DFT results

1. surface reaction CH3CH(CH3)OH_ads → CH3C(CH3)OH_ads + H_ads on Ru(0001) with 2.9 × 10¹⁴ cm⁻² of preadsorbed PF3, in-plane cell area 1.02 nm²: rev-vdW-DF2 breaking C-H bond distance at the TS 1.52 Å, modulus of the imaginary harmonic frequency of the transition structure on a rigid slab 841 1/cm, net charge on the adsorbate at the saddle point (Bader partitioning) 0.03 e, ZPE difference between transition state and initial state -0.16 eV